Simulation summary

Th4Ir3 (I-43d) was studied in r²SCAN, where its density equals 14.14 g/cm³, its cohesive energy equals 7.35 eV/atom and its states at Fermi level equals 1.08 per eV per atom.

NiV2O6 (Pbam) was studied in r²SCAN+U, where its density equals 3.84 g/cm³ and its energy above competing phases equals 22 meV/atom.

Within r²SCAN, Ag21Cd3Si7BO32 (R3) is found to have a density of 6.62 g/cm³, an energy above competing phases of 49 meV/atom, a cohesive energy of 4.28 eV/atom and a states at Fermi level of 0.33 per eV per atom.

Within r²SCANh, In14Ga13SbP28 (#146) (ISPIN = 1) is found to have a density of 4.49 g/cm³.